Calculated properties

* monoclinic In2Se (indium selenide) (C2/m), biaxial ε∥ = -1.2%, (100) plane: PBEsol mean atomic volume 26.1 Å³/atom
* WOBr4 (I4): LDA (remark: doubtful) mean atomic volume 22.8 Å³/atom
* RhCoHgAl (F-43m): r2SCAN (remark: doubtful) Poisson's ratio from the Hill-averaged bulk and shear moduli 0.411, vL (polycrystal) 4.164 km/s, polycrystalline shear wave velocity 1.617 km/s, elastic Debye temperature θD 222.0 K
* Ga4SnSe8 (R3m): r2SCAN-L mean density of states in a window of roughly ±0.4 eV centred on EF 0.302 states/eV per atom
* V3Mo2 (R-3m), +3% uniaxial strain along [11-20], other dimensions held: r2SCAN mean density of states in a window of roughly ±0.2 eV centred on EF 0.926 states/eV per atom, E(ε) − E(0) 11.41 meV atom⁻¹, uniaxial tensile stress (negative in compression) 8.009 GPa
* SrBiFeTiO6 (R3): B1WC (remark: not the ground state) total magnetic moment per atom 0.50 μB/atom
* triclinic NO2 (P-1), at 4.5 GPa: HSE06+D3 computed band gap 3.88 eV
* WS2 (tungsten sulfide), two-dimensional (2D) nanosheet: PBEsol minimum optical phonon frequency ω_min at the Γ point (imaginary modes negative) 295.0 cm⁻¹
* Fe5Pt2 (C2/m), on the lattice of Fe5Co2: PBEsol+DMFT computed band gap 0.00 eV
* tetragonal AgZnSbO4 (I-4): r2SCAN electron effective mass m* 0.29 m₀
* orthorhombic Ga3PAs2 (Immm): r2SCAN density ρ 5.933 g cm⁻³, average nearest-neighbor distance 2.589 angstrom, unit cell dimension a 3.682 angstrom, unit-cell parameter b 5.269 angstrom, cell length c 11.25 angstrom, ⟨dNN⟩ (Ga site, 6-fold coordination) 2.631 angstrom
* orthorhombic Ni-Cu-Al compound Ni6Cu5Al (Immm), -1% [010] uniaxial strain: PET-OMat-S (machine-learned potential) E(ε) − E(0) 0.225 meV atom⁻¹, uniaxial tensile stress (negative in compression) -0.597 GPa
* In4GaSb5 (I-4): LDA bulk modulus 48 GPa
* tetragonal Fe-Pt-Mn compound FePt4Mn4 (I4/mmm): PBEsol (remark: doubtful) density ρ 15.29 g cm⁻³, average nearest-neighbor distance 2.472 angstrom, unit cell dimension a 7.814 angstrom, cell length c 3.757 angstrom, ⟨dNN⟩ (Mn site, 12-fold coordination) 2.605 angstrom
* GdVO4 (I41/amd), -2.4% uniaxial strain along [001]: HSEsol computed band gap 4.43 eV
* tetragonal Lu-Ni-Ga compound Lu2NiGa (P4/mmm): MACE-MPA-0 (machine-learned potential) minimum optical phonon frequency ω_min at the Γ point (imaginary modes negative) 58.68 cm⁻¹